First-principles data

r²SCAN predicts that InAlN₂ (Pmm2) has a compression modulus of 173 GPa.

PBEsol gives MgAs₂ (I4₁22) a compression modulus of 41 GPa.

PBEsol predicts that Mo₂NiAl₃ (R3̄m) has a compression modulus of 189 GPa.

PBEsol predicts that YTiNi₄Ga₂ (P6̄m2) has a compression modulus of 134 GPa.

LDA gives SrMg₅N₂Sb₂ (I4/mmm) a compression modulus of 81 GPa.

PET-MAD-S 1.6 (machine-learned potential) gives In2SnS5 (P1) a compression modulus of 18 GPa.

PET-MAD-S 1.6 (machine-learned potential) predicts that CuSnBiTe (R3m) has a compression modulus of 41 GPa.

PET-OMat-S (machine-learned potential) predicts that GaAl2B2Sb5 (R3m) has a compression modulus of 58 GPa.

PBEsol gives CaLaAuCu (F4̄3m) a compression modulus of 63 GPa.

HSE06 predicts that YRhAu₂ (P4/mmm) has a compression modulus of 139 GPa.

PET-OMat-S (machine-learned potential) predicts that YTi2Ru3 (P4/mmm) has a compression modulus of 163 GPa.

HSE06 predicts that WAs2 (P-6m2) has a compression modulus of 128 GPa.

MACE-MPA-0 (machine-learned potential) gives Cs₂NaTa₃O₉ (P3̄m1) a compression modulus of 174 GPa.

PBEsol gives MgIn₃Sc₄Ni₂ (Amm2) a compression modulus of 73 GPa.

PET-OMat-S (machine-learned potential) gives CrMoAu₁₀ (C2/m) a compression modulus of 97 GPa.

PBEsol predicts that Al₅As₃Se₃ (Pmm2) has a compression modulus of 48 GPa.

PBEsol gives Cd2HgZnS4 (Pmm2) a compression modulus of 64 GPa.

PBEsol gives W₆AlGe (Pm3̄) a compression modulus of 277 GPa.

PBEsol gives Cs₃RbCu₂As₂ (Pm) a compression modulus of 19 GPa.

HISS predicts that BaGa₂Te₄ (P4/nbm) has a compression modulus of 24 GPa.

Measurements on Mg2GeO4 (phase not stated) find a bulk modulus of 179 GPa. SevenNet-l3i5 (machine-learned potential) predicts that Mg₂GeO₄ (P3̄m1) has a compression modulus of 108 GPa.

PBEsol gives InCu₃S₂ (C2/m) a compression modulus of 54 GPa.

PBEsol gives Cs2PtS2 (Immm) a compression modulus of 36 GPa.

HSE06 predicts that Ta2MoRh (P4/mmm) has a compression modulus of 253 GPa.